Crystal & Case & Method & Remark & 0 K thermochemical limit for the reaction [eV] \\
\hline
the gas-phase ion-pair formation e⁻ + YS → Y⁺ + S⁻ + e⁻ & - & r2SCAN-D4//ωB97X-D3(BJ) & not checked against measurements; a ground state's spin is unsure & 9.60 \\
gas-phase dissociative ionization e⁻ + In(dmp) → In + dmp⁺ (rearranged) + 2 e⁻ & dmp: 3-dimethylaminopropyl & PBE0-D3(BJ)//ωB97X-D3(BJ) & not checked against measurements & 7.42 \\